Simulation summary

Q: What does LMBJ give for In6TeSe2S12 [I4/m]?
A: The effective mass of electrons is 0.40 m₀.

Q: What does DFT-PBEsol give for NaTaN2 [I-42d]?
A: The effective mass of electrons is 0.72 m₀.